Computed values

When quadruple perovskite LaCu₃Fe₄O₁₂ (at a temperature of 300 K) is calculated with r²SCAN+U, the lattice thermal conductivity is 14 W/(m K), the lattice thermal conductivity in 100 nm grains is 6.9 W/(m K) and the lattice thermal diffusivity is 4.5 mm²/s. When Li₂Sn(OH)₆·2H₂O (P2₁/c) (at a temperature of 300 K) is calculated with r²SCAN+rVV10, the lattice thermal conductivity (b) is 4.0 W/(m K). When BiTiSbO₆ (P-31c) (at a temperature of 300 K) is calculated with DFT-r2SCAN, the lattice thermal conductivity (a) is 2.1 W/(m K), the lattice thermal conductivity (b) is 2.1 W/(m K) and the lattice thermal conductivity (c) is 1.9 W/(m K). When Yb₂RuH₆ (Fm-3m) (at a temperature of 300 K) is calculated with DFT-r2SCAN, the lattice thermal conductivity is 5.8 W/(m K), the isotopically pure lattice thermal conductivity is 5.9 W/(m K), the lattice thermal conductivity in 100 nm grains is 3.8 W/(m K) and the lattice thermal diffusivity is 2.8 mm²/s. We ran DFT-r2SCAN on Zn₄P₆N₁₂S (I-43m) (at a temperature of 300 K) and found that its lattice thermal conductivity is 29 W/(m K), its lattice thermal conductivity in 100 nm grains is 7.7 W/(m K) and its lattice thermal diffusivity is 14 mm²/s. When cubic Dy₂O₃ (at a temperature of 600 K) is calculated with DFT-r2SCAN, the lattice thermal conductivity is 6.2 W/(m K), the isotopically pure lattice thermal conductivity is 6.2 W/(m K), the lattice thermal conductivity in 100 nm grains is 3.9 W/(m K), the lattice thermal diffusivity is 2.4 mm²/s, the isochoric heat capacity is 2.63 MJ/(m³ K) and the heat capacity weighted anharmonic linewidth percent of frequency is 3.0. When MgZrWO₆ (P4₂nm) (at a temperature of 300 K) is calculated with DFT-r2SCAN, the lattice thermal conductivity is 2.9 W/(m K), the isotopically pure lattice thermal conductivity is 3.0 W/(m K), the lattice thermal conductivity in 100 nm grains is 2.6 W/(m K), the lattice thermal diffusivity is 1.1 mm²/s and the heat capacity weighted anharmonic linewidth percent of frequency is 5.7. We ran r²SCAN+U on MnP₂O₆ (C2/c) (at a temperature of 300 K) and found that its lattice thermal conductivity (b) is 1.3 W/(m K) and its lattice thermal conductivity (c) is 1.2 W/(m K).